Computed values

Crystal	System	Theory	Remark	Electron-impact ionisation rate coefficient for Maxwellian electrons at kT = 2 eV [m³/s]	Electron-impact ionisation rate coefficient for Maxwellian electrons at kT = 3 eV [m³/s]	Electron-impact ionisation rate coefficient for Maxwellian electrons at kT = 5 eV [m³/s]	Electron-impact ionisation rate coefficient for Maxwellian electrons at kT = 10 eV [m³/s]
gaseous GaMe2(OiPr)	name: isopropoxodimethylgallium	binary-encounter-Bethe (BEB) theory on Hartree-Fock orbitals with an ωB97M-V threshold	not checked against measurements	3e-16	2.7e-15	2e-14	1.1e-13
gaseous IrCl3(OH)	name: trichloro(hydroxo)iridium	binary-encounter-Bethe (BEB) theory on Hartree-Fock orbitals with an ωB97M-V threshold	not checked against measurements; its ionization threshold is unsure; Hartree-Fock's electronic state may differ from DFT's	1.6e-16	1.8e-15	1.5e-14	8.8e-14
gaseous IrO2H2	name: dihydridodioxoiridium	binary-encounter-Bethe (BEB) theory on Hartree-Fock orbitals with an ωB97M-V threshold	not checked against measurements; its ionization threshold is unsure; Hartree-Fock's electronic state may differ from DFT's	9.3e-17	8.7e-16	6.8e-15	4.2e-14
gaseous Ti(SH)4	name: tetrakis(sulfanyl)titanium	binary-encounter-Bethe (BEB) theory on Hartree-Fock orbitals with an ωB97M-V threshold	not checked against measurements; Hartree-Fock's electronic state may differ from DFT's	5.9e-16	4.8e-15	3e-14	1.5e-13